{"compound": "Si diffusion in bulk hcp Ru", "method": "PBEsol", "remark": "the same calculation in r2SCAN missed its lab check", "activation energy for migration of the Si–vacancy pair on Ru sites [eV]": 1.88}